| compound | space group | system | theory | remark | result |
|---|---|---|---|---|---|
| WRu2Ga | #123 | - | optB88-vdW | doubtful: it includes the strain energy of another functional's geometry | E_form -0.1 eV per atom |
| YNi4GaAl2(11-20) | #166 | 8.0 Å thick film | r2SCAN | - | surface energy per unit area 1.7 J m⁻² |
| BaAl2Se2Te2 | Cccm | neutral Se vacancy, 28-atom cell | BLYP | - | calculated largest eigenvalue gap in the neighborhood of the Fermi level 1.552 eV; calculated E_gap (HOMO-LUMO) 1.552 eV |
| Ni2AuCuSn4 | P-3m1 | (10-10) surface, 10.5 Å film | r2SCAN | - | work function Φ 4.5 eV |
| Ag2In2S3Te | #5 | - | PBEsol | - | Voigt–Reuss–Hill shear modulus 15.37 GPa; polycrystalline Young's modulus (Hill) 42.24 GPa; Poisson's ratio (Voigt–Reuss–Hill average) 0.375 |
| Ge2STe | #11 | - | HSE06 | - | unit-cell parameter a 5.980 Å; unit-cell parameter b 4.018 Å; c lattice constant 8.352 Å; crystallographic density Dx 5.101 g/cm3; average nearest-neighbor distance 2.579 Å; β (conventional cell) 98.46 ° |
| Zn3SeTe2 | #9 | - | PET-OMat-S (machine-learned potential) | without LO-TO splitting | highest phonon wavenumber at q = 0 (without LO–TO splitting) 194 1/cm |
| HfZr3Ti4As4 | #38 | - | LDA | doubtful: it includes the strain energy of another functional's geometry | E_form -1.1 eV per atom |
| BeZn2Te3 | - | (100)-oriented film, around 8 Å thick, {110} surface in the parent cubic setting, substitutional O on the outermost Te sites | LDA | - | electron affinity (EA) 5.3 eV |
| ZrMoO4 | I41/amd | - | PBEsol | - | directionally averaged hole effective mass (harmonic mean) 1.957 m_0; Voigt–Reuss–Hill shear modulus 128.2 GPa; polycrystalline Young's modulus (Hill) 332.5 GPa; stiffness matrix element C11 552.2 GPa; stiffness matrix element C12 126.8 GPa; stiffness matrix element C13 137.1 GPa |
| Al3Ga5P2Sb6 | #6 | - | HSE06 | - | calculated band-gap energy 0.3 eV |
| YRhAu2 | #123 | - | PBEsol | - | mean density of states in a window of roughly ±0.4 eV centred on EF 0.173 states/eV per atom |
| Co2AgAl4(11-20) | #160 | 4.2 Å thick film | r2SCAN | - | calculated band-gap energy 0.0 eV |
| PtCu4Ga(10-10) | #164 | 14.4 Å thick film | SG4 | doubtful: it includes the strain energy of another functional's geometry | surface energy per unit area 1.2 J m⁻² |
| VAlO3(100) | #11 | 19.6 Å thick film | HISS | not the ground state | largest atomic spin magnetic moment 1.701 μB |
| MgZrN2(100) | #62 | 9.6 Å thick film | r2SCAN | - | calculated lowest direct band-gap energy E_dir 2.209 eV |
| CrPdAs | #189 | P_{As} center (next to 6 Cr and 3 Pd), P doping level: 16.7% | PBEsol | - | mean density of states in a window of roughly ±0.4 eV centred on EF 0.695 states/eV per atom; electron spin polarization in an energy window around EF 28.72 %; net spin magnetization integrated over the cell 16.03 μB; largest atomic spin magnetic moment 2.443 μB |
| Sc3Pd2In3 | #189 | In_{Sc}^{0} center, 24-atom supercell | HISS | - | mean density of states in a window of roughly ±0.4 eV centred on EF 0.431 states/eV per atom |
| ZrNiB4(110) | #65 | 11.2 Å thick film | r2SCAN | - | work function Φ 5.3 eV |
| Ba2AuP(11-20) | #160 | 11.4 Å thick film | HISS+SOC | - | E_vac − E_VBM 3.1 eV |
| chalcopyrite zinc silicon arsenide | - | Ge_{Si} center, 1 in every 8 substituted | r2SCAN | - | unit-cell parameter a 5.621 Å; c lattice constant 10.95 Å; average distance from the dopant site to its 4 nearest neighbors 2.432 Å; change in average atomic volume 0.617 % |
| TaW2MoS8 | #8 | - | r2SCAN+D3(BJ) | - | unit-cell parameter a 25.14 Å; unit-cell parameter b 3.210 Å; c lattice constant 5.566 Å |
| wolframite-type indium vanadate | - | - | HSE06 | - | calculated largest eigenvalue gap in the neighborhood of the Fermi level 3.112 eV; calculated E_gap (HOMO-LUMO) 3.112 eV |
| La2Ir3Ga | #166 | V_{La}^{0} center, 24-atom simulation cell, with respect to the elemental phases | HSE06 | doubtful: it includes the strain energy of another functional's geometry | ΔEf 2.5 eV |